Computed values

ScRhAu2 [I4/mmm] / DFT (PBEsol) / min. optical phonon freq. at Γ (imag. as negative) 88.55 1/cm
hexagonal La3Pd2CuAl3 [P-62m] / MACE-MPA-0 (machine-learned potential) / min. optical phonon freq. at Γ (imag. as negative) 50.22 1/cm